Simulation summary

compound, space group, functional, result
ordered La2Te0.75S2.25, "C2, #5", r2SCAN, hole effective mass mh* harmonically averaged over directions 1.526 m0; ΔE_mix vs. Fddd La2Te3 and Fddd La2S3 8.235 meV atom⁻¹
MoNb2TaW2, "Amm2, #38", SevenNet-0 (machine-learned potential), atomic volume 17 Å³/atom